Compound; System; Functional; Remark; Result
H-terminated Si(001)-(2×1); "reaction Si2H6(g) + H* → SiH3* + SiH4(g) (exchange with a surface group; the two bonds swap partners) at a surface Ge atom next to Ge, 2.36 nm² surface cell"; transition-state theory on r²SCAN+rVV10; not checked against measurements; log10 k (s⁻¹) for barrier crossing from the adsorbed state, 800 °C 3.0
gaseous SbH2Ph⁻; doublet, anion of: dihydrido(phenyl)antimony; ωB97X-D3(BJ); the ion is at best metastable; "highest Hirshfeld spin population of any monatomic H ligand on the central Sb atom 0.15; Hirshfeld spin population on the phenyl ligand 0.26"
elementary step CCN* → CN* + C* on RhAl(110) with mixed Al/Rh termination; -; rev-vdW-DF2; not checked against measurements; reaction energy at infinite separation of the adsorbed species 0.29 eV
O at the Σ19 (331)[1-10] symmetric tilt grain boundary in fcc Cu; interstitial segregant, 3.59 atoms/nm² of boundary; PBEsol + Landauer transport; "the same calculation in r2SCAN missed its lab check on pure metals' clean boundaries; the solute changed the boundary's structure; may not be converged"; "increase in resistance-area product over the clean boundary 0.144 fΩ m²; RA product 0.396 fΩ m²; average reflection probability R 31.4 %; Landauer G/A 0.7935 ×10¹⁵ S/m²"
substitutional Pt at the Si site 1.4 Å below the Si-terminated (011) surface of MnP-type RhSi; cell edges b₀ < a₀ < c₀, Pt sits off the site in the optimized structure; rev-vdW-DF2; -; "height of Pt relative to the top atomic plane of the clean surface 0.60 angstrom; Pt displacement from the ideal lattice site 1.98 angstrom; Pt–Si NN distance 2.27 angstrom; Pt–Rh NN distance 2.59 angstrom; partial charge on Pt from Bader analysis -0.69 e; maximal displacement magnitude among host atoms 0.20 angstrom"
dissociation of gaseous OsO2⁺ into OsO and O⁺; -; ωB97M-V//ωB97X-D3(BJ); "not checked against measurements; spin-contaminated; a ground state's spin is unsure; lacks the spin-orbit correction"; E_diss at 0 K 9.96 eV
O at an interstitial site in low-density amorphous InGaZnO4, ρ = 5.24 g cm⁻³; at a site where it rests at charge 0 as a peroxide ion, with O bonded to Ga at 1.94 Å, Ga at 1.97 Å, and O bonded to Zn at 1.97 Å, In at 2.34 Å, Fermi level at the conduction band minimum, against ½O2; HSE06 (relaxed in HSE06); "a learned potential made the glass; not checked against measurements, and a related check on crystals missed; one site in one model; includes a lasting rearrangement of the glass"; "formation energy at charge -1 0.13 eV; formation energy at charge -2 -0.91 eV"
gas-phase reaction WO2F2 → WO2F + F; -; PBE0-D3(BJ); -; "ΔH_298K of reaction 572.8 kJ/mol; ΔrS at 298 K, 1 bar 154 J/(mol K)"
hydroxylated monoclinic ZrO2 (-111) surface with a bridging OH density of 4.5 nm⁻²; reaction aniline → NHPh* + H* (by N-H scission), at a gas pressure of 10 Pa, in a 1.33 nm² simulation cell; transition-state theory on rev-vdW-DF2//r²SCAN+rVV10; "this method missed its lab check on sticking probabilities; includes a rearrangement of the surface; the product can fall back, so it assumes a further step that takes 1 s; with estimated vibrations"; "base-10 logarithm of the per-site net rate in s⁻¹ at 150 °C, assuming no competing reactions -9.6; base-10 logarithm of the per-site net rate in s⁻¹ at 250 °C, assuming no competing reactions -8.3; base-10 logarithm of the per-site net rate in s⁻¹ at 350 °C, assuming no competing reactions -9.1; base-10 logarithm of the per-site net rate in s⁻¹ at 450 °C, assuming no competing reactions -9.8"
bare Co(0001); "reaction Hf(NMe2)4 → C8H23HfN4* + H* (by C-H scission; Hf(NMe2)4 = tetrakis(dimethylamido)hafnium) at a full inhibitor layer of 3-hexyne (bound by hexyne → C6H9* + ½ H2; 3.4 per nm²), 1.47 nm² cell, gas at 10 Pa"; transition-state theory on rev-vdW-DF2//r²SCAN+rVV10; "not checked against measurements; a higher saddle may lie on the way; a product has no bond to the surface, and might desorb; assumes that the H is carried off; with estimated vibrations"; "base-10 logarithm of the per-site net rate in s⁻¹ at 150 °C, assuming no competing reactions -25.3; base-10 logarithm of the per-site net rate in s⁻¹ at 250 °C, assuming no competing reactions -21.5; base-10 logarithm of the per-site net rate in s⁻¹ at 350 °C, assuming no competing reactions -18.9"
baddeleyite-type HfO2; point defect P_{Hf}, net magnetization 1 μB (q = 0), 0 μB (q = -1); DFT-HSE06; one charge is never the lowest (negative U); "mass-weighted structural difference ΔQ = (Σ m_i ΔR_i²)^½ between charge states 0 and -1 2.17 amu^½ Å; maximum displacement of any atom between the q = 0 and q = -1 geometries 0.14 angstrom"
the aqueous reaction H2O2 + Sb(OH)2(OSb(OH)2) → Sb(OH)2(OOH) + Sb(OH)3; undissociated molecules at 1 mol/L in pure water, no explicit solvent; ωB97M-V/SMD//B3LYP-D4; checked against only a few measurements; "ΔG_rxn at 25 °C 5.0 kJ/mol; electronic energy change of the reaction 26.0 kJ/mol"